First-principles data

amorphous In-Ga-Zn oxide (In:Ga:Zn = 3:1:1), In atom (with a share of the trapped electrons; neighbours O at 2.19, 2.19, 2.20 and 2.37 Å; nearest metal In at 2.85 Å; 2.05 Å from the defect) at an O vacancy (charge 0; the missing O was bonded to 4 In; nearest metals In at 1.9 Å, In at 2.0 Å, In at 2.6 Å, In at 2.6 Å and In at 3.6 Å) | r²SCAN (remark: not checked against measurements; a learned potential made the glass; with the core hole its sign may differ) | initial-state ΔBE(In 1s) vs. the In mean in the defect-free film 0.48 eV | In 1s binding energy shift without final-state effects, relative to the same atom in the absence of the defect 0.35 eV
Cu in Fm-3m, #225, C_i at the pure edge dislocation, b = (1/2)⟨110⟩,, dislocation with b = 1/2⟨110⟩ lying along ⟨112⟩ in the (111) slip plane, defect–image distance 8.7 Å along the line | PBEsol (remark: the same calculation in r2SCAN missed its lab check) | dislocation binding energy Eb (Eb > 0 means attraction) 0.40 eV
bulk solid phase of ZnCl2 in Pna21, etch reaction ZnCl2(s) + Hacac(g) → ZnCl(acac)(g) + HCl(g) | rev-vdW-DF2//r²SCAN+rVV10 (remark: only r2SCAN+rVV10 has a lab check's verdict) | ΔE_rxn per atom removed (overall reaction) 1.49 eV
third transition state in the aqueous cleavage of the Si-N bond of Si(NH2)2(OH)-NHSiH3 (a cluster model of silicon nitride) by water (helped by ethylenediamine), 3 further explicit waters, etchant at 1 mol/L, associative path; at this point: 2 H transfers | B3LYP-D4/C-PCM | distance between the central Si and the leaving N 1.905 Å | magnitude of the imaginary wavenumber 899 cm-1
hydroxylated rutile SnO2(110), with 4.7 terminal OH and 4.7 bridging OH per nm², after adsorbing 3.1 HCl per nm², 1.29 nm² cell | HSE06//r²SCAN+rVV10 (remark: sensitive to the slab's thickness) | highest occupied energy level in the top half of the slab with respect to vacuum -8.10 eV | lowest unoccupied state in the upper half of the slab, referenced to the vacuum level -5.48 eV
HCOOH adsorbate on non-crystalline InGaZnO4 with an areal density of 6.9 OH groups per nm², adsorbed without dissociation, 0.86/nm² | ωB97M-V//r²SCAN+rVV10 (remark: not checked against measurements; one small patch, and a learned potential made the glass; the surface is metastable, as it has a lower form) | adsorption energy (negative if bound) -1.12 eV
the aqueous cleavage of the Si-N bond of Si(NH2)3-NHCH3 (a cluster model of SiCN) by HF, 3 further explicit waters, etchant at 1 mol/L, associative path | ωB97M-V/SMD//B3LYP-D4 (remark: this method missed its lab check; the change with temperature is unreliable; ωB97M-V's Si-N barriers are far below those from measured etch rates) | Gibbs free energy barrier at 80 °C (largest rise from the reactants or any preceding minimum) 22.6 kJ/mol | log10 of the Eyring rate constant per bond (s⁻¹) at 80 °C and 1 M etchant 9.5
gas-phase dissociative ionization e⁻ + Fe(C2Me2)(CO)3 → Fe(CO)3⁺ + MeC≡CMe + 2 e⁻, C2Me2: 2-butyne | r²SCAN-D4//ωB97X-D3(BJ) (remark: not checked against measurements) | thermodynamic threshold energy at 0 K 9.95 eV